Simulation summary

[r²SCAN+rVV10] trigonal K6OSe2 [P-3m1, No. 164]: effective mass of electrons = 0.36 m0
[r²SCAN] Mg3Ag [P63cm]: DOS(E_F) = 0.30 per eV per atom
[r²SCAN+rVV10 shifted to the HSE06 gap] monoclinic C2H6CdCl2N10 [P2_1/c, No. 14]: refractive index at 589 nm in a direction 27° from the a axis = 1.59, refractive index at 589 nm for light polarized along b = 1.84, n at 589 nm along the indicatrix axis 47° from the crystallographic c axis = 1.85
[r²SCAN] PrRh3C [Pm-3m]: compression modulus = 199 GPa
[r²SCAN+rVV10] cubic PdCr2Te4 [Fd-3m, No. 227]: computed energy band gap = 0.00 eV
[r²SCAN+rVV10] monoclinic Pu2I3F [C2/m, No. 12]: per-atom electron population of the occupied Pu(6d) states = 1.4, centroid of the occupied Pu 6d PDOS (E_VBM = 0) = -4.00 eV, per-atom electron population of the occupied Pu(5f) states = 5.7, centroid of the occupied Pu 5f PDOS (E_VBM = 0) = -0.81 eV, per-atom electron population of the occupied I(5p) states = 5.1, centroid of the occupied I 5p PDOS (E_VBM = 0) = -4.26 eV
[r²SCAN] hexagonal Ca5Rh19P12 [P-62m, No. 189]: per-atom electron population of the occupied Rh(4d) states = 8.2, centre of gravity of the occupied Rh 4d states with respect to the Fermi energy = -3.40 eV, per-atom electron population of the occupied P(3p) states = 3.6, centre of gravity of the occupied P 3p states with respect to the Fermi energy = -5.39 eV
[r²SCAN] orthorhombic MoNi6Pt [Fmmm, No. 69]: computed energy band gap = 0.00 eV
[r²SCAN+U] triclinic NaLi2NpBr8 [P-1, No. 2]: minimum lithium–bromine bond distance d_min = 2.47 angstrom, minimum neptunium–bromine bond distance d_min = 2.67 angstrom, minimum sodium–bromine bond distance d_min = 2.89 angstrom
[r²SCAN] cubic Gd3Sb5O12 [I-43m, No. 217]: per-atom electron population of the occupied Sb(5p) states = 1.6, centroid of the occupied Sb 5p PDOS (E_VBM = 0) = -3.28 eV, per-atom electron population of the occupied O(2p) states = 5.0, centroid of the occupied O 2p PDOS (E_VBM = 0) = -2.78 eV
[r²SCAN+rVV10] tetragonal NaAgIn2S4 [I-4, No. 82]: m* of holes parallel to the (001) plane = 1.9 m0, hole effective mass along the c axis = 0.95 m0
[r²SCAN] tetragonal Pd5BiSe [P4/mmm, No. 123]: modulus of elasticity in shear = 23.5 GPa, elastic modulus = 66.5 GPa, Poisson coefficient = 0.42, crystallographic density D_x = 11.1 g/cm³, inverse volume compressibility = 133 GPa, A^U = 0.69
[r²SCAN] trigonal TiTaFe4 [P-3m1, No. 164]: nearest-neighbour spacing d(Fe–Fe) = 2.39 angstrom, minimum titanium–iron bond distance d_min = 2.79 angstrom, minimum tantalum–iron bond distance d_min = 2.82 angstrom
[r²SCAN] orthorhombic EuBiW2O9 [Pnma, No. 62]: mean Bader atomic volume of europium = 14.8 Å³, mean Bader atomic volume of bismuth = 20.2 Å³, mean Bader atomic volume of tungsten = 9.7 Å³, mean Bader atomic volume of oxygen = 14.3 Å³
[HSE06] tetragonal Li2BeGeSe4 [I-4, No. 82]: computed smallest direct gap = 3.23 eV, computed band gap with SOC = 2.78 eV
[r²SCAN] orthorhombic SrCa2 [Immm, No. 71]: compression modulus = 16 GPa